Compound & Case & Functional & Result \\
\hline
Al-terminated CsCl-type RuAl(100) with one adsorbed H atom per cell & 142 Å² surface cell & r²SCAN & mean Al-H bond length between added atoms and substrate 1.62 Å \\
L12 Al3Li(111) with one adsorbed H atom per cell & 111 Å² surface cell & r²SCAN & mean Al-H bond length between added atoms and substrate 1.83 Å; mean Li-H bond length between added atoms and substrate 1.89 Å \\